First-principles data

At the DFT-PBEsol level, cubic rocksalt (B1) Al0.67Sc0.33N with 2.08% indium substitution on the cation sublattice (stress-free, Al31Sc16InN48 SQS supercell, one configuration) (remark: the same calculation in r2SCAN+rVV10 missed its lab check) shows an energy relative to the wurtzite phase of 42.3 meV per formula unit.

At the DFT (r2SCAN) level, Mg+Hf co-substituted rocksalt AlN (cation-site fractions: 25% Mg, 25% Hf) (stress-free, Al24Mg12Hf12N48 SQS supercell, one configuration) (remark: the same calculation in r2SCAN+rVV10 missed its lab check) shows an energy relative to the wurtzite phase of 58.0 meV per formula unit.

According to DFT-PBEsol, cubic rocksalt (B1) ZnO with 50% cadmium substitution on the cation sublattice (stress-free, Zn24Cd24O48 SQS supercell, one configuration) (remark: the same calculation in r2SCAN+rVV10 missed its lab check; an electronic state is unsure) has an energy relative to the wurtzite phase of 106.1 meV per formula unit.

At the r2SCAN+rVV10 level, Zn+Ta co-substituted rocksalt AlN (cation-site fractions: 33.3% Zn, 16.7% Ta) (stress-free, Al24Zn16Ta8N48 SQS supercell, one configuration) (remark: this method missed its lab check) shows an energy relative to the wurtzite phase of 263.5 meV per formula unit.

At the HSE06 on r2SCAN+rVV10 geometries level, zinc blende Al0.67Sc0.33N with Ti on 18.8% of the cation sites and compensating vacancies on 6.25% of the cation sites (stress-free, one quasi-random Al20Sc16Ti9N48 cell) (remark: not checked against measurements) shows an energy relative to the wurtzite phase of 168.4 meV per formula unit.

According to HSE06 on r2SCAN+rVV10 geometries, rock salt Ga0.75Sc0.25N with Y on 2.08% of the cation sites (stress-free, one quasi-random Ga35Sc12YN48 cell) (remark: the same calculation in r2SCAN+rVV10 missed its lab check) has an energy relative to the wurtzite phase of 518.6 meV per formula unit.

According to DFT (r2SCAN), GaN with 25% cation-site La doping in the layered-hexagonal (h-BN-type) phase, layers held planar (stress-free, Ga36La12N48 SQS supercell, one configuration) (remark: not checked against measurements) has an energy relative to the wurtzite phase of 369.0 meV per formula unit.

According to HSE06 on r2SCAN+rVV10 geometries, Mg+Zr co-substituted rocksalt GaN (cation-site fractions: 25% Mg, 25% Zr) (stress-free, Ga24Mg12Zr12N48 SQS supercell, one configuration) (remark: the same calculation in r2SCAN+rVV10 missed its lab check) has an energy relative to the wurtzite phase of 246.8 meV per formula unit.

According to HSE06 on r2SCAN+rVV10 geometries, layered hexagonal (held flat) GaN with Er on 4.17% of the cation sites (stress-free, one quasi-random Ga46Er2N48 cell) (remark: not checked against measurements) has an energy relative to the wurtzite phase of 456.5 meV per formula unit.

According to HSE06 on r2SCAN+rVV10 geometries, the rock-salt phase of Al0.75Sc0.25N containing 6.25 at.% Mg (cation basis) with a compensating N-site vacancy fraction of 2.08% (stress-free, Al33Sc12Mg3N47 SQS supercell, one configuration) (remark: the same calculation in r2SCAN+rVV10 missed its lab check) has an energy relative to the wurtzite phase of 113.6 meV per formula unit.

According to HSE06 on r2SCAN+rVV10 geometries, layered hexagonal phase of GaN containing zinc at 8.33% and hafnium at 8.33% of the cation sites, constrained to stay flat (stress-free, Ga40Zn4Hf4N48 SQS supercell, one configuration) (remark: not checked against measurements) has an energy relative to the wurtzite phase of 363.7 meV per formula unit.

At the DFT-PBEsol level, B1-phase Al0.67Sc0.33N with Hf occupying 6.25% of the cation sites and 2.08% of the cation sites vacant for charge compensation (stress-free, Al28Sc16Hf3N48 SQS supercell, one configuration) (remark: the same calculation in r2SCAN+rVV10 missed its lab check) shows an energy relative to the wurtzite phase of -13.1 meV per formula unit.

According to DFT (LDA), zinc blende AlN with In on 8.33% of the cation sites (stress-free, one quasi-random Al44In4N48 cell) (remark: not checked against measurements) has an energy relative to the wurtzite phase of 24.0 meV per formula unit.

At the HSE06 on r2SCAN+rVV10 geometries level, cubic rocksalt (B1) GaN with 4.17% gadolinium substitution on the cation sublattice (stress-free, Ga46Gd2N48 SQS supercell, one configuration) (remark: the same calculation in r2SCAN+rVV10 missed its lab check) shows an energy relative to the wurtzite phase of 896.8 meV per formula unit.

According to HSE06 on r2SCAN+rVV10 geometries, sphalerite-type AlN with B occupying 8.33% of the cation sublattice (stress-free, Al44B4N48 SQS supercell, one configuration) (remark: not checked against measurements) has an energy relative to the wurtzite phase of 49.5 meV per formula unit.

According to DFT-PBEsol, zinc blende Al0.67Sc0.33N with O on 6.25% of the anion sites and compensating vacancies on 2.08% of the cation sites (stress-free, Al31Sc16N45O3 SQS supercell, one configuration) (remark: not checked against measurements) has an energy relative to the wurtzite phase of 113.6 meV per formula unit.

At the DFT (LDA) level, layered hexagonal (held flat) AlN with Y on 33.3% of the cation sites (stress-free, one quasi-random Al32Y16N48 cell) (remark: not checked against measurements) shows an energy relative to the wurtzite phase of 168.4 meV per formula unit.

According to HSE06 on r2SCAN+rVV10 geometries, ZB AlN containing 16.7% zinc and 16.7% hafnium (cation basis) (stress-free, Al32Zn8Hf8N48 SQS supercell, one configuration) (remark: not checked against measurements) has an energy relative to the wurtzite phase of 39.5 meV per formula unit.

According to DFT (LDA), sphalerite-type AlN with B occupying 20.8% of the cation sublattice (stress-free, Al38B10N48 SQS supercell, one configuration) (remark: not checked against measurements) has an energy relative to the wurtzite phase of 49.3 meV per formula unit.

At the DFT (r2SCAN) level, B1-phase Al0.75Sc0.25N with Si occupying 6.25% of the cation sites and 2.08% of the cation sites vacant for charge compensation (stress-free, Al32Sc12Si3N48 SQS supercell, one configuration) (remark: the same calculation in r2SCAN+rVV10 missed its lab check) shows an energy relative to the wurtzite phase of 225.8 meV per formula unit.

At the DFT-PBEsol level, sphalerite-type Ga0.75Sc0.25N with Lu occupying 4.17% of the cation sublattice (stress-free, Ga34Sc12Lu2N48 SQS supercell, one configuration) (remark: not checked against measurements) shows an energy relative to the wurtzite phase of 55.8 meV per formula unit.

According to HSE06 on r2SCAN+rVV10 geometries, Al0.75Sc0.25N with 12.5% cation-site Y doping in the layered-hexagonal (h-BN-type) phase, layers held planar (stress-free, Al30Sc12Y6N48 SQS supercell, one configuration) (remark: not checked against measurements) has an energy relative to the wurtzite phase of 111.6 meV per formula unit.

At the DFT (LDA) level, zinc blende GaN with Ge on 12.5% of the cation sites and compensating vacancies on 4.17% of the cation sites (stress-free, one quasi-random Ga40Ge6N48 cell) (remark: not checked against measurements) shows an energy relative to the wurtzite phase of 15.6 meV per formula unit.

At the DFT-PBEsol level, AlN:Sc (layered hexagonal, planarity enforced, 16.7% of cation sites, adjacent (0001) planes filled sequentially) (Al40Sc8N48 supercell, zero stress) (remark: not checked against measurements) shows an energy relative to the wurtzite phase of 109.1 meV per formula unit.